Simulation summary

1. LiCd2GaTe4 (space group I-4): revM06 calculated band gap 3.2 eV
2. In2Al4As5Sb (space group P3m1): hybrid DFT (HSE06) lattice constant a 4.171 Å, lattice constant c 20.46 Å, density 4.493 g/cm³, mean distance to the nearest neighbour 2.505 Å, shortest distance from Al to its first shell of neighbours 2.447 Å, longest distance from Al to its first shell of neighbours 2.604 Å
3. LaCr2AlO6 (space group #146): DFT (PBEsol) (remark: not the ground state) shear modulus (Hill average) 89.98 GPa, Young's modulus (Hill average) 233.7 GPa, elastic constant C11 329.3 GPa, elastic constant C12 143.3 GPa, elastic constant C13 130.7 GPa, elastic constant C33 281.8 GPa
4. MnAg7 (space group #139): DFT (PBEsol) magnetic moment 0.0 μB per atom
5. AgH2OCl (space group #51), ε_biax = +1% in the (001) plane: DFT (r2SCAN) volume 14 Å³ per atom
6. K2Pt4SeS5 (space group #8): DFT (PBEsol) formation energy -0.7 eV per atom
7. Li3InSc8Ni4 (space group I4/mmm): PET-OMat-S (machine-learned potential) (remark: without LO-TO splitting) highest zone-center phonon 335 cm⁻¹
8. TiFeN (space group #129): DFT (r2SCAN) bulk modulus 208 GPa